First-principles data

Crystal  System  Functional  Remark  Change in the vacuum level from the unmodified surface, with potentials aligned deep in the slab [eV]
(2×1) Ge(100) with H on every dimer atom, one each, after 1.6 nm⁻² of the H is displaced by F  1.28 nm² cell  HSE06//r2SCAN+rVV10  r2SCAN+rVV10 missed its lab check on level shifts  0.62
reconstructed SrO-terminated tetragonal SrTiO<sub>3</sub>(001) after hydroxylation, with bridging OH on two Sr and lattice OH, in which 6.6 OH per nm² have been replaced by Br  1.21 nm² cell  HSE06//r2SCAN+rVV10  a rebuilt layer, which a real surface needn't reach  2.92
HBr-covered rutile SnO<sub>2</sub>(110) (2.3 HBr/nm², initially bare)  1.29 nm² cell  r2SCAN+rVV10  sensitive to the slab's thickness  -0.09
diamond(111), with one H on each top C atom, after adsorbing 1.1 HCl per nm²  0.88 nm² cell  r2SCAN+rVV10  a rebuilt layer, which a real surface needn't reach; this method missed its lab check on level shifts  0.37
GaN(10-10):NH<sub>2</sub>,H (one NH<sub>2</sub> per top Ga, one H per top N) + 4.1 HCl nm⁻²  0.99 nm² cell  rev-vdW-DF2//r2SCAN+rVV10  -  2.38
rearranged, initially bare monoclinic ZrO<sub>2</sub>(001) surface at an adsorbed HCl coverage of 2.8 nm⁻²  1.07 nm² cell  r2SCAN+rVV10  a rebuilt layer, which a real surface needn't reach  0.03
β-Si<sub>3</sub>N<sub>4</sub>(0001) (6.0 OH/nm², 6.0 NH/nm²) after Br substitution of 0.7 OH/nm²  1.50 nm² cell  RPBE//r2SCAN+rVV10  the starting surface has a lower form  -0.05
initially bare 4H-SiC(11-20), after adsorbing 7.5 I per nm²  1.07 nm² cell  r2SCAN+rVV10  this method missed its lab check on level shifts  -0.22